Computed values

Q: What does r2SCAN+D3(BJ) give for MgAu2O4 (I41/a)?
A: The calculated VBM–CBM gap is 1.86 eV.

Q: What does HSE06 give for CaCdOS (P63mc) (on the lattice of CaCdOSe)?
A: The calculated VBM–CBM gap is 2.63 eV.

Q: What does SOGGA11 give for TaMo5 (C2/m, no. 12)?
A: The density of states N(E) averaged over approximately EF ± 0.2 eV is 0.527 states/eV per atom.

Task: estimate the HSE12s+SOC result for Cu2GeSTe2 (Cm, no. 8).
Answer: volume per atom 24.1 Å³/atom

Task: estimate the HSE12 result for VMo3 (P4/mmm, no. 123).
Answer: density of states N(E) averaged over approximately EF ± 0.2 eV 0.359 states/eV per atom, mean Fermi velocity ⟨vF⟩ 7.761 10⁵ m/s, G_Hill 122.2 GPa, Young's modulus (Voigt–Reuss–Hill average) 319.9 GPa, c11 428.9 GPa and c12 249.8 GPa

Q: What does rev-vdW-DF2 give for Ge5C3 (R3m, no. 160) (remark: doubtful: it includes the strain energy of another functional's geometry)?
A: The formation energy from the elements is 0.50 eV atom⁻¹.

Q: What does HSE06 give for Sr2Lu2AgAuS6 (Amm2, no. 38)?
A: The calculated VBM–CBM gap is 2.71 eV.

Q: What does HISS give for In2BNP2 (Cm, no. 8) (uniaxial strain ε = -2.25% along [001])?
A: The calculated minimum direct energy gap is 1.253 eV, the strain energy is 3.739 meV per atom and the uniaxial stress σ (positive in tension) is -3.133 GPa.

Q: What does MACE-MPA-0 (machine-learned potential) give for Hf3ZrC2S2 (P3m1)?
A: The lowest q = 0 optical phonon frequency ν_opt (minus sign if imaginary) is 63.42 cm⁻¹.

Q: What does PBEsol give for Pb3GeO6 (R-3, no. 148) (in the Pb3SnO6 lattice)?
A: The calculated minimum direct energy gap is 0.723 eV.

Task: estimate the TM result for Mg6Pd2Ga (P-3m1, no. 164).
Answer: calculated VBM–CBM gap 0.00 eV

Task: estimate the HSE06 result for Rb4SeS5 (Cm, no. 8).
Answer: calculated VBM–CBM gap 2.23 eV

Task: estimate the r2SCAN result for Co2RuAl3 (P4/mmm, no. 123).
Answer: density of states N(E) averaged over approximately EF ± 0.2 eV 0.348 states/eV per atom

Task: estimate the HSE06 result for RbF2 (I4/mmm, no. 139).
Answer: volume per atom 19.7 Å³/atom

Task: estimate the WC result for SrSe3 (P-421m, no. 113).
Answer: volume per atom 24.7 Å³/atom

Task: estimate the r2SCAN result for CaCuO2 (P4/mmm, no. 123).
Answer: a 3.833 angstrom, lattice parameter c 3.164 angstrom, density ρ 4.844 g/cc and average nearest-neighbor distance 2.059 angstrom
In experiments on it, a = 3.85, c = 3.16 Å (tetragonal).